When AlTaScAs (Pm) is calculated with PET-MAD-S 1.6 (machine-learned potential), the bulk modulus is 120 GPa.
When a 2D sheet of WSSe is calculated with rSCAN (remark: doubtful), the electron affinity is 3.34 eV.
When a sheet of Al2SeS (two layers, parallel, Se over a hollow) is calculated with r²SCAN+D3(BJ), the theoretical smallest direct gap is 2.887 eV.
We ran r²SCAN on CsLuSeS (P2/m) (1 + 1 superlattice) and found that its volume is 29.7 Å³ per atom.
When PbCaCl₄ (R3̄m) ((1,1) superlattice) is calculated with HSE06@PBE, the theoretical band gap is 5.15 eV.
When Si₃CSn₂ (I4̄m2) is calculated with PBEsol, the density of states within about 0.4 eV of the Fermi level is 0.357 states/eV per atom.
When InAlCu₂Co₂ (P3m1) ((1,1) superlattice) is calculated with PBE, the density of states within about 0.4 eV of the Fermi level is 0.900 states/eV per atom, the spin polarisation near the Fermi level is -54.36 % and the largest spin moment on one atom is 1.491 μB.
When GaBP₂O₈ (P4̄) ((2,2) superlattice) is calculated with SevenNet-0+D3(BJ) (machine-learned potential), the formation energy is -2.25 eV per atom.